Crystal, Symmetry, System, Functional, Remark, Calculated bandgap [eV]
ruthenium monoboride (RuB), "P63/mmc, #194", -, optB88-vdW, -, 0.00
CuAsS, "P-3m1, #164", -, HISS, -, 0.00
ordered Ba2Mg1.5Zn0.5Al, "Cm, #8", -, HSE06, -, 0.00
Na2AgPO4, "I-42m, #121", -, PBEsol, -, 1.58
SrF2, P-62m, -, r2SCAN, -, 7.70
ordered Ba0.5Sr0.5CdOS, "P3m1, #156", -, HSE06, -, 3.05
Sc2B3N5, "I-4m2, #119", P = 2 GPa, HSE06, -, 1.21
MnNi2, "Fd-3m, #227", -, HSE06, not the ground state, 0.00
BaHfP2O8, C2/m, "+1.5% uniaxial strain along [001], other dimensions held", HSE06, -, 6.77
ZnC4H4Se3S, P1, -, HSE06, -, 2.80
PbGe2S2Se, "Cmc21, #36", using the PbSn2S2Se cell parameters, HSE06, -, 1.78
Lu2S2Te, Immm, -, PBEsol, -, 1.41